DFT results

The (100) surface of GeHfO4 [P-42_1m] (11.6 Å film) was studied in DFT (LDA), where its electron affinity equals 4.8 eV.
The (11-20) surface of Br6GeRbSb [P312] (10.8 Å film) was studied in DFT-HSE06, where its electron affinity equals 3.7 eV.
A (11-20)-oriented film of CuGdO2 (about 7 Å thick (on the ordered crystal's own axes), with Ga for the outermost Gd) was studied in HISS, where its electron affinity equals 2.9 eV.
The (11-20) surface of In2N3Sc [P3m1] (3.5 Å film) was studied in DFT-PBEsol, where its electron affinity equals 3.1 eV.
Within HLE17, a sheet of WO2F2 [Cc] (2 layers) is found to have an electron affinity of 8.9 eV.
Within optB88-vdW, the (100) surface of Ge [P4_32_12] (11.9 Å film, hydrogen-capped) is found to have an electron affinity of 4.0 eV.
A sheet of HfZrSnS6 was studied in vdW-DF3-opt2, where its electron affinity equals 6.1 eV.
The (010) surface of As3Ga5PSb [Cm] (4.0 Å film) was studied in HISS+SOC, where its electron affinity equals 3.5 eV.
A neutral Se vacancy (site 1 of 4) in a sheet of Sn3GeS4Se4 (36-atom cell) was studied in DFT-PBEsol (remark: doubtful), where its electron affinity equals 5.2 eV.
The (001) surface of CaO2Zn [Pnma] (16.0 Å film) was studied in HISS, where its electron affinity equals 3.6 eV.
Within SG4, the (101) surface of Br4Cl2NiRb2 [I4/mmm] (17.3 Å film) is found to have an electron affinity of 5.6 eV.
The (10-10) surface of Pb2SnS2Te [P-3m1] (7.4 Å film) was studied in DFT-PBEsol, where its electron affinity equals 3.9 eV.